Calculated properties

r²SCAN run on a-InGaZnO₄ (low density, 5.24 g/cc), O atom (bonded to 1 In, 1 Ga and 1 Zn; 3.69 Å from the defect) at an O vacancy (charge +2; the missing O was bonded to 1 Ga and 2 Zn; nearest metals Zn at 2.1 Å, Zn at 3.1 Å, Zn at 3.3 Å, Zn at 3.4 Å and In at 3.4 Å) (remark: not checked against measurements; a learned potential made the glass; includes a lasting rearrangement of the glass; without the cell's charged background, about 0.2 eV higher per unit of positive charge; with the core hole its sign may differ) finished: initial-state O 1s binding energy relative to the average for oxygen in the defect-free film = 0.47 eV, initial-state O 1s core-level binding energy shift relative to the same atom in the defect-free structure = 0.10 eV